DFT results

formula & symmetry & system & functional & result \\
\hline
hexagonal Zr₄InSiC₂ & P-6m2 & - & r2SCAN+SOC & density of states within about 0.4 eV of the Fermi energy 0.343 states/eV per atom \\
rhombohedral As₁₀Te₃ & R-3m & - & r2SCAN+D3(BJ) & density of states within about 0.4 eV of the Fermi energy 0.153 states/eV per atom \\
tetragonal Mg₉InGa₂ & P4/mmm & Si_Ga defect, 1 out of 8 & r2SCAN+D3(BJ)-ATM & density of states within about 0.4 eV of the Fermi energy 0.368 states/eV per atom \\
triclinic Y₆As₂PTe₃ & P-1 & neutral V_Y defect (next to 2 As, 1 P and 3 Te), pure-element reservoirs, 36-atom supercell & PBEsol & E_form 2.99 eV \\